Simulation summary

1. H elimination from Mo((CH$_{3}$)$_{3}$CN)2(N(CH$_{3}$)$_{2}$)2* to Mo((CH$_{3}$)$_{3}$CN)2(CH$_{3}$NCH$_{2}$)(N(CH$_{3}$)$_{2}$)* + H* on the Mo(321) slab precovered by 9.0 NH species per nm², slab area 1.67 × 10⁻¹⁴ cm² per cell: rev-vdW-DF2 (remark: this method missed its lab check on clean surfaces' barriers; the layer rearranges into a higher form than its reference, and a lower one may exist; it may split as it lands; the search may have missed a lower arrangement of the layer) barrier height from the adsorbed reactant to the transition state 0.72 eV
2. Al(hfac)(CH$_{3}$)* → Al(CH$_{3}$)* + hfac* on Rh(100), hfac: hexafluoroacetylacetonate: r²SCAN+rVV10//rev-vdW-DF2 (remark: the same calculation in rev-vdW-DF2 missed its lab check) barrier height from the adsorbed reactant to the transition state 1.21 eV
3. the reaction Ir(C2H4)2(Cp)* → Ir(C2H4)(Cp)* + C2H4* on Ir(211): r²SCAN+rVV10//rev-vdW-DF2 (remark: the same calculation in rev-vdW-DF2 missed its lab check; an adsorbate's ring lies on the surface, and has nearly left its metal; it probably has a faster way to split; only an estimate, as no saddle converged; further bonds break past the saddle) barrier height from the adsorbed reactant to the transition state 0.26 eV
4. reaction Ru(EtCp)2* → Ru(cyclo[C(CH2CH3)CCHCHCH])(EtCp)* + H* on Ru(10-15) precovered with 5.9 O per nm², slab area 1.69 × 10⁻¹⁴ cm² per cell: RPBE//rev-vdW-DF2 (remark: the layer rearranges into a higher form than its reference, and a lower one may exist; an adsorbate's ring lies on the surface, and has nearly left its metal; an adsorbed state may be short-lived; the search may have missed a lower arrangement of the layer; the reactant is unbound in this method, so this means little) barrier height from the adsorbed reactant to the transition state 0.60 eV
5. the reaction Ni(tmeda)Cl2* → NiCl2* + tmeda* on Ni/Si-terminated NiSi(111) precovered with 2.6 N(CH3)2 per nm², 1.54 nm² cell, tmeda: tetramethylethylenediamine: optB88-vdW//rev-vdW-DF2 (remark: the same calculation in rev-vdW-DF2 missed its lab check on clean surfaces' barriers; an adsorbed state may be short-lived; the path may rise further; only an estimate, as no saddle converged) barrier height from the adsorbed reactant to the transition state 0.12 eV
6. reaction Ru(cyclo[C(CH2CH2)CHCHCHCH])(EtCp)* → Ru(EtCp)* + cyclo[C(CH2CH2)CHCHCHCH]* on Al/Ru-terminated RuAl(110): optB88-vdW//rev-vdW-DF2 (remark: the same calculation in rev-vdW-DF2 missed its lab check; an adsorbate's ring lies on the surface, and has nearly left its metal) barrier height from the adsorbed reactant to the transition state 0.56 eV
7. reaction Al(CH3)2(Cp)* → Al(CH3)2* + (Cp)* on Al-terminated D023-ZrAl3(110): RPBE//rev-vdW-DF2 (remark: the barrier may be far too high, as the path may not begin at the reactant's lowest pose) barrier height from the adsorbed reactant to the transition state 0.36 eV, saddle-point energy with respect to the gaseous reactant 0.23 eV